Simulation summary

According to GGA-PBEsol, Cs2AgNbS4 (Fddd, #70) has a hole mass (harmonic mean over directions) of 1.596 m_e.
At the MACE-MPA-0 (machine-learned potential) level, the neutral tellurium vacancy (site 1 of 4) in MgCd2SeTe2 (P3m1, #156) (36-atom cell, μ_i = μ_i(pure element)) shows a defect formation energy of 3.17 eV.
According to GGA-PBEsol, Ag2Cu7Al3 (Imm2, #44) has a lowest optical phonon at the zone centre (negative if imaginary) of 75.52 cm⁻¹.
At the OFR2 level, substitutional iron on the tantalum site (12-fold site) in Ta3B2 (P4/mbm, #127) (1/18 substitution) shows a density of states within about 0.4 eV of the Fermi level of 0.302 states/eV per atom, a spin polarisation near the Fermi level of 7.26 %, a net spin moment of the cell of 2.057 μB and a largest spin moment on one atom of 2.000 μB.